PBEsol predicts that Nb substituting for Re in Li2ReO3 (space group R-3c) (1 in 8) (remark: doubtful) has a substitution energy of -4.61 eV. optB86b-vdW gives Cl substituting for Se (site 3 of 3) in Mg2Zn4S3Se3 (space group Pm) (1 in 6) (remark: doubtful: it includes the strain energy of another functional's geometry) a substitution energy of 0.88 eV. HSE06 predicts that a Sn substitutional on Ga (SnGa) in GaAgPdPt (space group P4mm, tetragonal) (site fraction 1/8) has a substitution energy of 0.97 eV. PBEsol gives a Bi substitutional on Sn (BiSn) in SnTi$_3$ (space group Pm-3m, cubic) (site fraction 1/8) a substitution energy of 0.77 eV. GAM predicts that Te substituting for Se (next to 3 Zr) in ZrSn3S6Se2 (space group P3m1) (1 in 6) (remark: doubtful: it includes the strain energy of another functional's geometry) has a substitution energy of 0.68 eV. r2SCAN+SOC predicts that Hf substituting for Y (site 1 of 2) in YPtAs (space group P63/mmc) (1 in 12) (remark: doubtful: it includes the strain energy of another functional's geometry) has a substitution energy of 2.02 eV. MS0 gives a Ni substitutional on Pt (NiPt) in PtTiBa (space group P4/nmm, tetragonal) (site fraction 1/8) (remark: doubtful: it includes the strain energy of another functional's geometry) a substitution energy of 1.98 eV. AM05 predicts that a Ge substitutional on Al (GeAl) (site 4 of 4) in ordered Ga$_{0.5}$Al$_{0.5}$As$_{0.125}$Sb$_{0.875}$ (space group Cm, monoclinic) (site fraction 1/12) (remark: doubtful: it includes the strain energy of another functional's geometry) has a substitution energy of 0.85 eV.